Computed values

r²SCAN+rVV10 with HSE06 band edges predicts that P4/nmm ThOTe (001) with a Fm3̄m CaF₂ (110) overlayer has a valence band offset ΔE_v (positive if lower in ThOTe) of -3.61 eV and a conduction band offset ΔE_c (positive if lower in ThOTe) of 5.34 eV.
r²SCAN+rVV10 with HSE06 band edges gives Pnma Sn2S3(101) on I4/mmm Bi2O2Se(103) a valence band offset ΔE_v (positive if lower in Bi₂O₂Se) of 0.671 eV and a conduction band offset ΔE_c (positive if lower in Bi₂O₂Se) of 0.947 eV.
r²SCAN+rVV10 with HSE06 band edges gives Fd3̄m Ge (100) with a Fm3̄m CsF (100) overlayer a valence band offset ΔE_v (positive if lower in Ge) of -5.05 eV and a conduction band offset ΔE_c (positive if lower in Ge) of 1.62 eV.
r²SCAN+rVV10 with HSE06 band edges gives F4̄3m SiC (110) with a R3̄m Bi₂Te₃ (0001) overlayer a valence band offset ΔE_v (positive if lower in SiC) of 0.554 eV and a conduction band offset ΔE_c (positive if lower in SiC) of -1.41 eV.
r²SCAN+rVV10 with HSE06 band edges predicts that R3̄m Bi₂Se₃ (0001) with a C2/c Bi₂Se₃O₁₀ (100) overlayer has a valence band offset ΔE_v (positive if lower in Bi₂Se₃) of -3.21 eV and a conduction band offset ΔE_c (positive if lower in Bi₂Se₃) of 1.26 eV.
r²SCAN+rVV10 with HSE06 band edges gives P-3m1 HfSe2(0001) on Fm-3m CaF2(111) a valence band offset ΔE_v (positive if lower in CaF₂) of 3.31 eV and a conduction band offset ΔE_c (positive if lower in CaF₂) of -5.18 eV.
r²SCAN+rVV10 with HSE06 band edges gives P6₃/mmc BaAgSb (0001) with a R3̄m NaYS₂ (101̄4) overlayer, fit 2 a valence band offset ΔE_v (positive if lower in BaAgSb) of -3.17 eV and a conduction band offset ΔE_c (positive if lower in BaAgSb) of -0.342 eV.
r²SCAN+rVV10 with HSE06 band edges predicts that Cmc2₁ Si₂N₂O (100) with a F4̄3m ZnTe (110) overlayer has a valence band offset ΔE_v (positive if lower in Si₂N₂O) of 2.01 eV and a conduction band offset ΔE_c (positive if lower in Si₂N₂O) of -2.61 eV.
r²SCAN+rVV10 with HSE06 band edges gives Fm3̄m MgS (100) with a F4̄3m AlP (100) overlayer a valence band offset ΔE_v (positive if lower in MgS) of 1.22 eV and a conduction band offset ΔE_c (positive if lower in MgS) of -0.348 eV.
r²SCAN+rVV10 with HSE06 band edges gives I4̄2d ZnSnAs₂ (110) with a P3̄m1 SrMg₂As₂ (101̄1) overlayer a valence band offset ΔE_v (positive if lower in ZnSnAs₂) of -0.350 eV and a conduction band offset ΔE_c (positive if lower in ZnSnAs₂) of 0.865 eV.
r²SCAN+rVV10 with HSE06 band edges predicts that Fm-3m CdF2(110) on I-42d AgAlS2(110), fit 3 has a valence band offset ΔE_v (positive if lower in AgAlS₂) of -3.52 eV and a conduction band offset ΔE_c (positive if lower in AgAlS₂) of -1.48 eV.
r²SCAN+rVV10 with HSE06 band edges gives F4̄3m InP (110) with a P3̄m1 SrMg₂Sb₂ (0001) overlayer a valence band offset ΔE_v (positive if lower in InP) of 0.538 eV and a conduction band offset ΔE_c (positive if lower in InP) of 0.450 eV.